DFT results

With HSE12s, we obtain for Hf4Fe4Cu2Rh2AlIn3 [No. 42] (+1% biaxial strain in the (001) plane, other dimensions held) a density of states within about 0.4 eV of the Fermi level of 0.258 states/eV per atom and a spin polarisation near the Fermi level of 10.82 %.

Calculations on Zn2Cd6S7Se [No. 156] with DFT-HSE06 yield a calculated smallest direct gap of 1.739 eV and a median energy of the optical transitions of 6.840 eV.

With DFT-HSE06, we obtain for Hf2Al2C [No. 166] (remark: without LO-TO splitting) a highest zone-center phonon frequency of 632 cm⁻¹.

Calculations on Ti2TaSiGe5 [No. 5] with DFT-r2SCAN yield a formation energy of -0.36 eV per atom.

Calculations on Zn2SiS4 [No. 122] with DFT-HSE06 yield a calculated band gap of 3.50 eV.

Calculations on InGa5BN7 [No. 160] with PET-OMAD-S (machine-learned potential) yield a formation energy of -0.41 eV per atom.

Calculations on tetragonal CaTiO3 (+1.5% uniaxial strain along [110], other dimensions held) with SOGGA11 (remark: doubtful) yield a mean electron effective mass of 0.84 electron masses.

Calculations on Sn5Mg2Se3Te4 [Imm2] with DFT-PBEsol yield a volume of 27.7 Å³ per atom.

With SevenNet-0 (machine-learned potential), we obtain for Mg2LiAlTe4 [I-42m] a lowest optical phonon at the zone centre (negative if imaginary) of 54.99 cm⁻¹.

Calculations on CsK2RhO2 [I4/mmm] (+2% biaxial strain in the (001) plane) with vdW-DF-cx yield a largest spin moment on one atom of 1.270 μB.

With DFT-r2SCAN, we obtain for SrPb2Hf3O9 [Cmmm] a formation energy of -3.13 eV per atom.

Calculations on Ti3Nb2V2N7 [No. 160] (+2.25% biaxial strain in the (0001) plane) with DFT-r2SCAN yield a volume of 9.8 Å³ per atom.